Computed values

Compound, Space group, Case, Functional, Ti-P distance (in the most stable configuration found) [Å]
ruthenium (Ru), P63/mmc, "pair of substitutional Ti and P atoms on the Ru sublattice, 96 atoms in the defect-free supercell", r2SCAN meta-GGA, 2.78